Simulation summary

* CuInS<sub>2</sub> (P6<sub>3</sub>/mmc), (11-20) surface, slab thickness = 7.9 Å: DFT-PBE E<sub>surf</sub> 0.17 J/m2